Simulation summary

With transition-state theory on RPBE//r2SCAN+rVV10, we obtain for the reaction O-H* + (O)2SiCl2* → (O)3SiCl* + HCl (later ligand exchange; following O-H* + SiCl4 → O-SiCl3* + HCl and then O-H* + O-SiCl3* → (O)2SiCl2* + HCl; the grafted Si is bonded to two O of the surface) on hydroxylated α-Al₂O₃(0001) slab carrying 15.3 bridging OH groups per square nanometre (1.37 nm² supercell) (remark: r2SCAN+rVV10 missed its lab check on barriers) a decadic logarithm of the unimolecular rate constant in s⁻¹ for barrier crossing at 100 °C of 8.7, a decadic logarithm of the unimolecular rate constant in s⁻¹ for barrier crossing at 200 °C of 9.6, a decadic logarithm of the unimolecular rate constant in s⁻¹ for barrier crossing at 300 °C of 10.1 and a decadic logarithm of the unimolecular rate constant in s⁻¹ for barrier crossing at 400 °C of 10.5.

Calculations on the reaction AlMe2(OiPr) → AlMe(OiPr)* + Me* (dissociative adsorption) on clean Ta(110) (1.23 nm² surface cell) with transition-state theory on r2SCAN+rVV10 (remark: this method missed its lab check on barriers; a barrierless path may exist; a lower path may exist; the saddle may be that of another motion) yield a base-10 logarithm of the rate constant (s⁻¹) at 100 °C, with the adsorbed state as the initial state of 12.0.

With transition-state theory on r2SCAN+rVV10, we obtain for the reaction O-Sn(tBu)(NMe2)2* + H2O → O-Sn(tBu)(NMe2)(OH)* + HNMe2 (co-reactant's ligand exchange; following O-H* + Sn(tBu)(NMe2)3 → O-Sn(tBu)(NMe2)2* + HNMe2; the grafted Sn is bonded to one O of the surface) on α-cristobalite SiO2(101) with 4.9 single silanols per nm² (1.63 nm² cell) (remark: this method missed its lab check on barriers; the products lie above the transition state) a log_10 k(100 °C) for barrier crossing by the adsorbed reactant (k in s⁻¹) of 9.2, a log_10 k(200 °C) for barrier crossing by the adsorbed reactant (k in s⁻¹) of 9.8, a log_10 k(300 °C) for barrier crossing by the adsorbed reactant (k in s⁻¹) of 10.1 and a log_10 k(400 °C) for barrier crossing by the adsorbed reactant (k in s⁻¹) of 10.3.

With transition-state theory on HSE06-D3(BJ)//r2SCAN+rVV10 with a CCSD(T) cluster correction, we obtain for the reaction Si(SiH3)4(g) + H* → Si(SiH3)3* + SiH4(g) (exchange with a surface group; the two bonds swap partners) at a surface Si atom on H-terminated Si(111) (1.15 nm² surface cell) (remark: not checked against measurements) a base-10 logarithm of the rate constant (s⁻¹) at 400 °C, with the adsorbed state as the initial state of -7.4, a base-10 logarithm of the rate constant (s⁻¹) at 600 °C, with the adsorbed state as the initial state of -2.8, a base-10 logarithm of the rate constant (s⁻¹) at 800 °C, with the adsorbed state as the initial state of 0.1 and a base-10 logarithm of the rate constant (s⁻¹) at 1000 °C, with the adsorbed state as the initial state of 2.1.